Simulation summary

CSi3O8 [C2/m] by PBEsol (remark: doubtful: two programs disagree under PBEsol) -> electron effective mass 0.78 m_e
α-HScO2 by PET-OMAD-S+D3(BJ) (machine-learned potential) -> volume 9.4 Å³/atom
Ni4TiPbO8 [F-43m], on the lattice of Ni4TiGeO8 by MACE-MPA-0 (machine-learned potential) (remark: without LO-TO splitting) -> highest zone-center phonon 744 cm-1
Al3Ti2 [R-3m] by EAM (force field) -> volume 17.3 Å³/atom